Simulation summary

According to DD-RSH-CAM, a neutral vacant bromine site (Va_{Br}) (site 2 of 3) in sodium tetrabromogallate (Pnma) (24-atom cell) has a calculated gap between filled and empty levels of 3.330 eV, a net spin moment of the cell of 1 μB and a largest spin moment on one atom of 0.283 μB.

At the DFT-LDA level, YFe4P10Se2 (P1) (far pair) shows a calculated gap between filled and empty levels of 0.000 eV.

According to DD-PBE0, substitutional rhodium on the germanium site (Rh_{Ge}) in alpha-cristobalite germanium dioxide (P4_12_12) (1 in 8) has a calculated gap between filled and empty levels of 4.151 eV, a net spin moment of the cell of 1 μB and a largest spin moment on one atom of 0.678 μB.

At the DFT-LDA level, InSc2N3 (P4/nmm) shows a calculated gap between filled and empty levels of 0.117 eV.

According to GGA-PBEsol, substitutional barium on the cesium site (Ba_{Cs}) in CoK2CsO2 (I4/mmm) (1 in 5) has a calculated gap between filled and empty levels of 0.000 eV.

At the DD-RSH-CAM level, substitutional iridium on the silver site (Ir_{Ag}) in tetragonal silver indium sulfide (1 in 8) (remark: doubtful) shows a calculated gap between filled and empty levels of 0.000 eV, a net spin moment of the cell of 2 μB and a largest spin moment on one atom of 1.207 μB.

According to r2SCAN0, V2Si2O7 (C2/m) has a calculated gap between filled and empty levels of 4.152 eV and a largest spin moment on one atom of 1.700 μB.

At the HSE level, S substituting for As (site 1 of 2) in InAl4As2Sb3 (R3m) (12.5% S) shows a calculated gap between filled and empty levels of 0.000 eV.

At the GGA-PBEsol level, a neutral vacant phosphorus site (Va_{P}) (next to 2 Ga and 2 In) in Ga2In6P3As5 (P1) (32-atom cell) shows a calculated gap between filled and empty levels of 0.000 eV.

At the r2SCAN-L level, a neutral vacant germanium site (Va_{Ge}) (site 3 of 3) in ordered Si0.5Ge0.3Sn0.2 (Imm2) (30-atom cell) shows a calculated gap between filled and empty levels of 0.000 eV.

At the DD-RSH-CAM level, V substituting for Ge in orthorhombic GeS (Pnma) (1 in 16) shows a calculated gap between filled and empty levels of 1.752 eV, a net spin moment of the cell of 3 μB and a largest spin moment on one atom of 2.564 μB.

According to r²SCAN, kesterite Cu2ZnSnSe4 (I-4) has a calculated gap between filled and empty levels of 0.076 eV.

At the GGA-PBEsol level, a neutral In vacancy (site 2 of 7) in In7P2Sb5 (P1) (28-atom cell) shows a calculated gap between filled and empty levels of 0.000 eV.

At the HSE level, copper(II) tantalate (Immm) shows a calculated gap between filled and empty levels of 3.017 eV and a largest spin moment on one atom of 0.756 μB.

According to r²SCAN, substitutional silicon on the arsenic site (Si_{As}) in In6P4AsSb (P3m1) (1 in 4) (remark: doubtful: the moment doesn't fit the electron count, so bands are partly filled on this k-mesh) has a calculated gap between filled and empty levels of 0.000 eV.

At the DFT-LDA level, substitutional iridium on the silicon site (Ir_{Si}) in beta-silicon nitride (1 in 18) shows a calculated gap between filled and empty levels of 0.243 eV.

According to r2SCAN-L, a neutral Ge vacancy (next to 3 Si and 1 Sn) in SnGe5Si8 (Cm) (42-atom cell) has a calculated gap between filled and empty levels of 0.000 eV.

At the r2SCANh level, B substituting for Si in Cu2MnSiSe4 (I-42m) (1 in 4) shows a calculated gap between filled and empty levels of 0.000 eV, a net spin moment of the cell of 19 μB and a largest spin moment on one atom of 4.434 μB.

According to ωB97X, substitutional selenium on the chlorine site (Se_{Cl}) (site 1 of 2) in CaHCl2 (P-1) (1 in 20) has a calculated gap between filled and empty levels of 6.916 eV, a net spin moment of the cell of 1 μB and a largest spin moment on one atom of 0.533 μB.

At the SCAN+rVV10 level, substitutional indium on the lead site (In_{Pb}) (site 3 of 3) in ordered PbS0.25Se0.75 (Pmm2) (6.25% In) shows a calculated gap between filled and empty levels of 0.000 eV.

According to MVS, substitutional palladium on the aluminum site (Pd_{Al}) in Al2Ru (I4/mmm) (1 in 18) has a calculated gap between filled and empty levels of 0.000 eV.

According to DD-r2SCANH, substitutional germanium on the antimony site (Ge_{Sb}) in AuK2Sb (Cmcm) (1 in 8) has a calculated gap between filled and empty levels of 1.219 eV, a net spin moment of the cell of 1 μB and a largest spin moment on one atom of 0.225 μB.

According to M06-SX, In8P5Sb3 (Pm) has a calculated gap between filled and empty levels of 0.080 eV.

At the GGA-PBEsol level, substitutional gallium on the indium site (Ga_{In}) in AlIn2BSb4 (Pmm2) (1 in 8) shows a calculated gap between filled and empty levels of 0.000 eV.